{"formula": "gaseous PS", "case": "name: phosphorus monosulfide", "xc": "binary-encounter-Bethe (BEB) theory on G0W0 levels//ωB97X-D3(BJ)", "remark": "not checked against measurements", "total electron-impact ionization cross section at 70 eV [Å²]": 7.58, "total electron-impact ionization cross section at 100 eV [Å²]": 6.97, "total electron-impact ionization cross section at 200 eV [Å²]": 5.08, "total electron-impact ionization cross section at 500 eV [Å²]": 2.79, "total electron-impact ionization cross section at 1000 eV [Å²]": 1.65}
{"formula": "MnP-type NiSi (011) twin boundary with Mo in place of Ni", "case": "solute coverage of 1.51 nm⁻²", "xc": "r2SCAN + Landauer transport", "remark": "this method missed its lab check on pure metals' clean boundaries; may not be converged", "specific resistance added to the clean boundary's [fΩ m²]": 0.14, "specific resistance [fΩ m²]": 1.98, "mean electron reflection probability [%]": 52.7, "Landauer conductance per area [×10¹⁵ S/m²]": 0.2662}
{"formula": "a bilayer of GaSe-type Ga2SSe (S-Ga-Ga-Se from the bottom) on GaSe in AbbA AccA stacking", "case": "sites lettered from the bottom, anions in capitals, strained to a common lattice", "xc": "HSE06-D3(BJ) on r2SCAN+rVV10 geometries", "remark": "not checked against measurements", "electrostatic potential step (vacuum above minus below) [mV]": 236.4}
{"formula": "a-In–Ga–Zn–O with cation ratio In:Ga:Zn = 1:3:2", "case": "Ga atom (bonded to 4 O; 2.88 Å from the defect) at an O vacancy (charge 0; the missing O was bonded to 2 Ga and 1 Zn; nearest metals Ga at 1.5 Å, Ga at 1.5 Å, Zn at 2.0 Å, Ga at 2.9 Å and Zn at 3.5 Å)", "xc": "HSE06 on r2SCAN geometries", "remark": "such values missed their lab check; a learned potential made the glass", "quadrupole coupling C_Q of ⁷¹Ga [MHz]": 24.4}
{"formula": "MoP (molybdenum monophosphide)", "sg": "P-6m2", "case": "WC-type, uniaxial tension along [0001], other stress components relaxed", "xc": "r2SCAN", "remark": "past the first instability in r2SCAN", "strain energy (at 32.5% tensile strain) [meV/atom]": 881.6, "strain energy (at 35% tensile strain) [meV/atom]": 972.8, "strain energy (at 37.5% tensile strain) [meV/atom]": 1064.2, "strain energy (at 40% tensile strain) [meV/atom]": 1154.6, "strain energy (at 42.5% tensile strain) [meV/atom]": 1242.3}
{"formula": "wurtzite aluminium nitride", "sg": "P63mc", "case": "Zr_{Al}–Hf_{Al} complex, charge -1, spin 1/2, about Cs symmetry, nucleus: Al with 4 N at 1.80 to 1.92 Å, 3.22 Å from the atom with the most spin, mean of 2 alike", "xc": "PBEsol on HSE06 geometries", "quadrupole coupling eQVzz/h of ²⁷Al [MHz]": -4.55, "net spin on the atom (in its Voronoi cell) [electrons]": 0.008}
{"formula": "amorphous Ga-Zn-O with Ga:Zn = 1:2", "case": "O atom (bonded to 1 Ga and 2 Zn; 2.68 Å from the defect) at an O vacancy (charge +2; the missing O was bonded to 4 Zn; nearest metals Zn at 2.4 Å, Zn at 2.5 Å, Zn at 2.7 Å, Zn at 2.8 Å and Zn at 3.2 Å)", "xc": "HSE06 on r2SCAN geometries", "remark": "such values missed their lab check; a learned potential made the glass", "quadrupole coupling C_Q of ¹⁷O [MHz]": 3.55}
{"formula": "Si4O5N2/Si(001) stack", "case": "O atom (bonded to 3 Si at 1.73 to 1.80 Å; 0.2 Å from the defect's centre; 2.0 Å into the amorphous Si4O5N2 from the interface) at an N vacancy (charge +1; 1.9 Å into the amorphous Si4O5N2 from the interface) in a stack", "xc": "HSE06 ΔSCF", "remark": "atoms' shifts narrowly missed their lab check; one small model of the interface; atoms move off their sites", "core-level O 1s binding-energy shift (relative to the same atom without the defect) [eV]": 1.99}
{"formula": "Br + Ga(CH3)3 → HBr + Ga(CH2)(CH3)2 (abstraction, gas phase)", "xc": "transition-state theory with Eckart tunneling on ωB97M-V//ωB97X-D3(BJ)", "remark": "the pair may be trapped as a complex", "log10 of the reaction probability per collision (100 °C, high-pressure limit)": -7.9, "log10 of the reaction probability per collision (200 °C, high-pressure limit)": -6.5, "log10 of the reaction probability per collision (300 °C, high-pressure limit)": -5.6, "log10 of the reaction probability per collision (400 °C, high-pressure limit)": -4.9}
{"formula": "reaction Ni(CO)4* → Ni(CO)3* + CO* on Ni-terminated δ-Ni2Si(100) (axes b < a < c) precovered with 13.4 Si per nm²", "case": "supercell area of 1.05 nm²", "xc": "optB88-vdW//rev-vdW-DF2", "remark": "the same calculation in rev-vdW-DF2 missed its lab check on clean surfaces' barriers; the surface itself rearranges", "activation barrier from the adsorbed reactant [eV]": 0.41}
{"formula": "gas-phase dissociative electron attachment e⁻ + Mo(NtBu)(NH2) → Mo(NH2) + NtBu⁻", "xc": "CCSD(T)//ωB97X-D3(BJ)", "remark": "not checked against measurements; a structure keeps a stray imaginary mode", "thermochemical threshold energy at 0 K [eV]": 4.67}
{"formula": "reaction HMe-amd* → Me-amd* + H* on Co(0001)", "case": "HMe-amd: N,N'-dimethylacetamidine, Me-amd: N,N'-dimethylacetamidinate", "xc": "RPBE//rev-vdW-DF2", "remark": "the reactant is unbound in this method, so this means little", "activation barrier from the adsorbed reactant [eV]": 0.27}
{"formula": "reaction Rh(EtCp)(cod)* + H* → Rh(cod)* + EtCpH* on Rh(100)", "case": "EtCpH: 1-ethylcyclopentadiene, cod: 1,5-cyclooctadiene", "xc": "harmonic transition-state theory on r2SCAN+rVV10//rev-vdW-DF2", "remark": "the same calculation in rev-vdW-DF2 missed its lab check on barriers; may include the slab's own magnetism; the program warned about an electronic state; only an estimate, as no saddle converged", "log10 of the backward rate constant in s⁻¹ (300 °C, per site at unit coverages)": -10.1}
{"formula": "one NO molecule interacting with a free-standing graphene sheet with a ring hexavacancy whose 6 edge atoms are each bonded to one H atom", "xc": "HSE06-D3(BJ) on r2SCAN+rVV10 geometries", "remark": "r2SCAN+rVV10 missed its lab check on the few such cases measured; a lower site may be missing; partly strain, at r2SCAN+rVV10's lattice constant", "barrier to pass through the sheet from its physisorption well [eV]": 1.67}
{"formula": "c-indium sesquioxide", "case": "V_{O}–Mg_{In} complex, 6-coordinate In site, mean In–O bond length 2.19 Å, spin-only moments 1 μB (charge +2) and 0 μB (charge +1), charge +1 in a higher-lying local minimum", "xc": "HSE06", "remark": "such barriers missed their lab check, and real ones can be far lower", "classical capture barrier from the configuration-coordinate curves (electron capture at charge +2) [eV]": 0.14}
{"formula": "bare Si0.5Ge0.5(100) in the p(2×2) buckled-dimer reconstruction", "case": "C atom (bonded to 3 H and N; one of 2 alike) of intact adsorbed HNMe2, surface coverage 0.82 nm⁻²", "xc": "HSE06 ΔSCF on r2SCAN+rVV10 geometries", "remark": "not checked against measurements; one random arrangement of the alloy", "core-level C 1s binding-energy shift (relative to C bonded to 3 H and N in gaseous HNMe2) [eV]": -0.07}
{"formula": "amorphous In-Zn-O with In:Zn = 1:2", "case": "O atom (neighbours Zn at 1.87 Å (which has 4 O), Zn at 2.06 Å (4 O), In at 2.17 Å (6 O), Zn at 2.18 Å (4 O); 2.55 Å from the defect) at interstitial H (charge -1; as H on metal; nearest metals Zn at 1.6 Å, Zn at 1.7 Å, In at 2.8 Å, Zn at 2.8 Å and Zn at 3.3 Å)", "xc": "HSE06 ΔSCF on r2SCAN geometries", "remark": "not checked against measurements; a learned potential made the glass; usually not the lowest form at this charge; without the cell's charged background, about 0.2 eV higher per unit of positive charge", "core-level O 1s binding-energy shift (relative to its element's mean in the defect-free film) [eV]": -0.31}
{"formula": "A-type lanthanum(III) oxide", "case": "Si_{La}–F_{O} complex, charge +1, spin 1/2, on the O site with 6 La at a mean 2.73 Å, about C1 symmetry, nucleus: La with 6 O at 2.33 to 2.83 Å and 1 F at 2.73 Å, with the most spin", "xc": "HSE06", "remark": "this charge is never the stable one; the cell is far too small for this state", "net spin on the atom (in its Voronoi cell) [electrons]": 0.147, "net s spin on the atom (in its PAW sphere) [electrons]": 0.002, "net p spin on the atom (in its PAW sphere) [electrons]": 0.007, "net d spin on the atom (in its PAW sphere) [electrons]": 0.055, "net f spin on the atom (in its PAW sphere) [electrons]": 0.012}
{"formula": "glassy InGaZnO4", "case": "reaction Zn-O + H2 → Zn-H + H-O of one molecule with one Zn-O bond, one representative 2.05 Å Zn–O bond, attacked Zn bonded to 5 O, leaving O bonded to 2 In and 2 Zn at 94°, 101° and 118° to the bond, molecule beside it, before reaction", "xc": "r2SCAN+rVV10", "remark": "a learned potential made the glass", "distance from the attacked Zn to the leaving O [Å]": 2.09, "distance from the attacked Zn to the molecule's attacking H [Å]": 2.69, "distance from the molecule's attacking H to the transferred H [Å]": 0.75, "distance from the leaving O to the transferred H [Å]": 2.38}
{"formula": "Ru(0001), with a full layer of H in fcc hollows", "case": "recoil ejection of Ru from the surface, kick along the outward normal to Ru, 9 Ru-Ru and 3 Ru-H bonds to the surface, 1.04 Å below the highest atom, 1.01 nm² cell at 0 K, one trajectory at 8.639 eV recoil", "xc": "r2SCAN molecular dynamics", "kinetic energy of the Ru along the normal (at 13.99 fs) [eV]": 7.50, "kinetic energy of the Ru along the normal (at 27.19 fs) [eV]": 6.43, "kinetic energy of the Ru along the normal (at 42.59 fs) [eV]": 5.21, "kinetic energy of the Ru along the normal (at 57.99 fs) [eV]": 4.16, "kinetic energy of the Ru along the normal (at 77.79 fs) [eV]": 2.72, "kinetic energy of the Ru along the normal (at 104.19 fs) [eV]": 1.46}
{"formula": "substitutional Si_Hf defect at the (010) 180° domain wall of Pca2_1 Hf0.5Zr0.5O2", "case": "tetragonal pattern retained, polar layers in registry, alternating cation planes along c, -1% biaxial strain perpendicular to the polar axis, charge state 0, defect at fractional (0, 0, 0) of the non-polar parent, 53 Å² of wall area per defect", "xc": "HSE06 on r2SCAN+rVV10 geometries", "remark": "not checked against measurements; the wall slides freely from some places; the wall is held partway through a step, so it depends on the defects' spacing", "binding energy to the wall (positive if they attract) [eV]": 0.899}
{"formula": "clean β-Si3N4(10-10) slab", "case": "C atom (in C6H6N; bonded to H and 2 C; one of 4 alike) of reacted aniline (split into C6H6N (on Si) and H (on N)), surface coverage 0.76 nm⁻²", "xc": "HSE06 ΔSCF on r2SCAN+rVV10 geometries", "remark": "its lab check passed, but had no case like this; other products may be lower; less sure, as electrons probably drifted into a level that the hole pulls down", "core-level C 1s binding energy (from the vacuum level of the adsorbate-free surface, calibrated to one measured line) [eV]": 291.12}
{"formula": "gaseous MnI2", "case": "name: manganese diiodide", "xc": "r2SCAN-D4//ωB97X-D3(BJ)", "remark": "not checked against measurements; this method's vertical and adiabatic electronic energies are in an impossible order, so at least one is poor", "adiabatic ionization energy [eV]": 9.31}
{"formula": "1L-MoS2 after adsorption of 8.6 Cl/nm²", "case": "1.40 nm² supercell", "xc": "r2SCAN+rVV10", "remark": "a rebuilt layer, which a real surface needn't reach; its electronic state is in doubt", "shift of the vacuum level from the unmodified surface (against the potential deep in the slab) [eV]": 0.50}